{"formula": "Ge₄SeTe₃", "sg": "P6₃mc, No. 186", "xc": "r2SCAN+rVV10", "modulus of elasticity in shear [GPa]": 21, "tensile modulus [GPa]": 51}
{"formula": "PbTi2GeO6", "sg": "R3", "xc": "r²SCAN", "modulus of elasticity in shear [GPa]": 25, "tensile modulus [GPa]": 64}
{"formula": "IrMg₂Sn", "sg": "P4₂/mnm, No. 136", "xc": "r2SCAN+rVV10", "modulus of elasticity in shear [GPa]": 47, "tensile modulus [GPa]": 120}
{"formula": "Sr4Ca5MgTe10", "sg": "R-3m", "xc": "r²SCAN", "modulus of elasticity in shear [GPa]": 24, "tensile modulus [GPa]": 59}
{"formula": "AgBaBiSe₃", "sg": "P2₁/m, No. 11", "xc": "r2SCAN+rVV10", "modulus of elasticity in shear [GPa]": 22, "tensile modulus [GPa]": 56}
{"formula": "CuSc₂Zn", "sg": "Fm-3m, No. 225", "xc": "r2SCAN+rVV10", "modulus of elasticity in shear [GPa]": 48, "tensile modulus [GPa]": 123}
{"formula": "Se₈SrTaTiTl₅", "sg": "P2, No. 3", "xc": "r2SCAN+rVV10", "modulus of elasticity in shear [GPa]": 7, "tensile modulus [GPa]": 20}
{"formula": "Ga₃N₅SnZn", "sg": "P2₁, No. 4", "xc": "r²SCAN", "modulus of elasticity in shear [GPa]": 94, "tensile modulus [GPa]": 239}
{"formula": "phenacite (Be₂O₄Si)", "xc": "r²SCAN", "modulus of elasticity in shear [GPa]": 104, "tensile modulus [GPa]": 264, "experimental value": "shear modulus = 98.9 GPa (phenacite, single crystal, 298 K, isotropic average)"}
{"formula": "Mg3GaN", "sg": "Pm-3m", "xc": "GGA-PBEsol", "modulus of elasticity in shear [GPa]": 55, "tensile modulus [GPa]": 133}
{"formula": "WAl4", "sg": "Cm", "xc": "r²SCAN", "modulus of elasticity in shear [GPa]": 84, "tensile modulus [GPa]": 207}
{"formula": "CuGa₂", "sg": "Fm-3m, No. 225", "xc": "r²SCAN", "modulus of elasticity in shear [GPa]": 35, "tensile modulus [GPa]": 94}
{"formula": "Lu₂PoS₂", "sg": "Immm, No. 71", "xc": "r2SCAN+rVV10", "modulus of elasticity in shear [GPa]": 29, "tensile modulus [GPa]": 73}
{"formula": "Al₂FeO₄", "sg": "I4₁/amd, No. 141", "xc": "r2SCAN+U", "modulus of elasticity in shear [GPa]": 86, "tensile modulus [GPa]": 227, "experimental value": "Al2FeO4 (spinel, Fd-3m): shear modulus = 83.95 GPa (298 K, Hill average from single-crystal constants, ultrasonic pulse)"}
{"formula": "Ba₃Lu₄O₉", "sg": "R3, No. 146", "xc": "r²SCAN", "modulus of elasticity in shear [GPa]": 58, "tensile modulus [GPa]": 149}
{"formula": "MgO₂", "sg": "I4/mcm, No. 140", "xc": "r²SCAN", "modulus of elasticity in shear [GPa]": 66, "tensile modulus [GPa]": 174}